First-principles data

r²SCAN+rVV10 gives the reaction Si-H* + AlCl3 → Si-AlCl2* + HCl (ligand exchange on a hydrogen-ended surface) on Si₀.₅Ge₀.₅(100)-(2×1) slab whose dimer atoms each carry one H (1.22 nm² cell) (remark: one random arrangement of the alloy) an Al-Si internuclear distance across the new bond in the optimized product structure of 2.40 Å.